First-principles data

S substituting for Cu at the (211) twin boundary in θ-CuAl2, substituting on the most compressed Cu site, one solute atom per 0.74 nm²; DFT (r2SCAN) (remark: not checked against measurements); segregation energy from substitutional solution in the CuAl2 bulk (negative when the solute is bound) 0.12 eV